Computed values

(20$\bar{1}$) Sn$_{2}$TeSe$_{6}$ surface [C2/m], 3 Se termination above Sn$_{2}$Te, from the bulk band edges by r²SCAN+rVV10 → CBM depth below vacuum 5.3 eV
CaIn2F8 [C2/m], Sn on In's site by r²SCAN with HSE06 band edges → emission FWHM at 300 K for hole capture in charge state -1 0.83 eV
CsErCdTe$_{3}$ [Cmcm], Cd$_{\mathrm{Cs}}$ center by r²SCAN+rVV10 with HSE06 band edges (remark: 4f levels left out) → (+/0) donor level above the valence band 0.61 eV, (+/0) donor level below the conduction band 1.59 eV, (0/−) acceptor level above the valence band 0.93 eV, (0/−) acceptor level below the conduction band 1.26 eV
(001) R-Nb$_{2}$O$_{5}$ surface, O termination above Nb by r2SCAN → surface energy per unit area 0.6 J m-2
In$_{2}$Te$_{5}$(I), (010) slab, Te termination above Te and Te by r²SCAN+rVV10 → outward displacement of the outermost Te atoms relative to the slab centre -0.69 angstrom
cubic diamond (C), C$_{\mathrm{i}}$–Mg$_{\mathrm{C}}$ center by HSE06 → binding energy E$_{b}$ for Fermi level at the conduction band minimum (positive means attraction) 1.57 eV
Pb3ZrTi2O9 [Pmm2], F on O's site, site 1d at 0.5 0.5 0.11, in the growth that favours it most by r²SCAN with HSE06 band edges (remark: further charges may be stable) → formation energy (charge +1, Fermi level at VBM) -2.00 eV
(101) CuAl2-type FeGe$_{2}$ surface, Ge termination above Fe by r2SCAN → work function Φ 4.5 eV
(10$\bar{1}$0) BiTiSbO$_{6}$ surface [P$\bar{3}$1c], half a plane of Bi$_{2}$O$_{4}$ termination above TiSb by r2SCAN → isotropic surface stress f (tensile positive) -0.2 N/m
Tl$_{3}$VSe$_{4}$ [I$\bar{4}$3m], Br$_{\mathrm{Se}}$ center by r²SCAN+rVV10 with HSE06 band edges → (+/0) donor level above the valence band 1.40 eV, (+/0) donor level below the conduction band 0.90 eV
Ti$_{0.5}$Zr$_{1.5}$InN [P6$_{3}$/mmc], random alloy by r2SCAN → formation enthalpy -1.2 eV/atom
(100) YIrSn surface [Pnma], Y termination above Sn by r2SCAN → work function Φ 2.8 eV
Mg0.375Zn0.625SiN2 [Pna21], random alloy by HSE06 → calculated band gap 5.0 eV
(100) Sc$_{2}$MgGa$_{2}$ surface [P4/mbm], half a plane of Mg termination above Ga by r2SCAN → isotropic surface stress f (tensile positive) 1.2 N/m
molybdenite (MoS$_{2}$) [P6$_{3}$/mmc], Ta$_{\mathrm{Mo}}$–Cl$_{\mathrm{S}}$ center by r2SCAN → lowest total energy found for defects 3.98 Å apart minus that of the nearest pair in the 0 charge state 0.23 eV, lowest total energy found for defects 4.61 Å apart minus that of the nearest pair in the 0 charge state 0.45 eV, lowest total energy found for defects 5.08 Å apart minus that of the nearest pair in the 0 charge state 0.24 eV
zinc-blende InAs [F-43m], Li on In's site by HSE06 (remark: further charges may be stable) → (0/−) acceptor level above the valence band 0.02 eV, (0/−) acceptor level below the conduction band 0.40 eV, (−/2−) double acceptor level above the valence band 0.09 eV, (−/2−) double acceptor level below the conduction band 0.34 eV
chalcopyrite CuInSe$_{2}$, Mg$_{\mathrm{In}}$ center, under the most favorable growth conditions for the defect by r²SCAN with HSE06 band edges → defect formation energy E^f for a mid-gap Fermi level 0.32 eV
cubic antiperovskite Na$_{3}$OCl, S$_{\mathrm{Cl}}$ center, under the most favorable growth conditions for the defect by r²SCAN with HSE06 band edges (remark: further charges may be stable) → formation energy (charge 0, Fermi level at VBM) 0.98 eV, formation energy (charge -1, Fermi level at VBM) 2.33 eV
bridgmanite (MgSiO$_{3}$), Mg$_{\mathrm{i}}$ center by r²SCAN with HSE06 band edges (remark: further charges may be stable) → number of unpaired electrons in the +2 charge state 0.00, number of unpaired electrons in the +1 charge state 1, number of unpaired electrons in the 0 charge state 0.00
monoclinic Ga$_{2}$O$_{3}$, S$_{\mathrm{O}}$–Mg$_{\mathrm{Ga}}$ center by r2SCAN (remark: S_O(+4) may not be converged; the host may rearrange around S_O(+4)) → binding energy E$_{b}$ for Mg$_{\mathrm{Ga}}^{-}$ + S$_{\mathrm{O}}^{4+}$ -> (Mg$_{\mathrm{Ga}}$-S$_{\mathrm{O}}$)$^{3+}$ (positive means attraction) 1.96 eV
(102) CuAuAl$_{2}$Te$_{4}$ surface [I$\bar{4}$], CuAuAl$_{2}$Te$_{3}$ termination above Te and, on the other side, Te termination above CuAuAl$_{2}$Te$_{3}$ by r²SCAN+rVV10 → mean specific surface energy 0.44 J m-2, E$_{CBM}$ − E$_{SS}$ (lowest unoccupied surface state) 0.68 eV, azimuthally averaged mean surface stress (tensile > 0) 0.6 N/m
3C-SiC [F-43m], interstitial Pd, in the growth that favours it most by r²SCAN with HSE06 band edges (remark: further charges may be stable) → formation energy (charge +4, Fermi level at VBM) 8.04 eV, formation energy (charge +3, Fermi level at VBM) 7.68 eV, formation energy (charge +2, Fermi level at VBM) 7.05 eV, formation energy (charge +1, Fermi level at VBM) 7.40 eV, formation energy (charge 0, Fermi level at VBM) 8.53 eV
HfSiO$_{4}$ [I4$_{1}$/amd], Ti$_{\mathrm{Hf}}$–F$_{\mathrm{O}}$ center by r2SCAN → metastable (−/2−) double acceptor level above the valence band 6.07 eV, metastable (2−/3−) triple acceptor level above the valence band 5.40 eV
Pd$_{0.75}$Rh$_{0.25}$Si [Pnma], random alloy by r2SCAN → heat of mixing -19.3 meV/atom, interaction parameter Ω -0.205 eV per shared site, crystal density 7.66 g/cm³, (V − V$_{Vegard}$)/V$_{Vegard}$ -0.1 %
chalcopyrite CuAlSe$_{2}$ [I$\bar{4}$2d], V$_{\mathrm{Se}}^{0}$ center, Se-rich limit by r2SCAN → ΔE$_{f}$ without atomic relaxation 4.57 eV, change in total magnetization 0.0 μ_B
ordered ZnTe$_{0.25}$Se$_{0.75}$ [P$\bar{4}$3m], F$_{\mathrm{Te}}$ center by r²SCAN+rVV10 with HSE06 band edges → emission FWHM at 300 K for hole capture in charge state -1 0.41 eV
safflorite (CoAs$_{2}$) [Pnnm], (010) slab, As termination above Co by r2SCAN → surface energy per unit area 1.4 J m-2
(001) Cs$_{2}$NaCo(CN)$_{6}$ surface [P2$_{1}$/c], N termination above half a plane of Cs and C, from the bulk band edges by r2SCAN → CBM depth below vacuum 2.0 eV
(010) Ti$_{3}$Rh$_{5}$ surface [Pbam], TiRh termination above Rh by r2SCAN → work function Φ 3.8 eV
(110) EuGe$_{2}$ surface [Cmmm], Ge termination above Eu by r2SCAN → outward displacement of the outermost Ge atoms relative to the slab centre -0.22 angstrom
Ba$_{5}$CrN$_{5}$ [C2/m], V$_{\mathrm{Ba}}^{0}$ center, 4i site at (0.34, 0, 0.01), Ba-rich conditions by r²SCAN+rVV10 → ΔE$_{f}$ without atomic relaxation 3.99 eV
(10$\bar{1}$0) Sr$_{3}$Se$_{2}$S surface [P$\bar{3}$m1], Se (out of SrSe) termination above Sr (out of SrSe) and SrS, from the bulk band edges by r²SCAN+rVV10 → CBM depth below vacuum 4.0 eV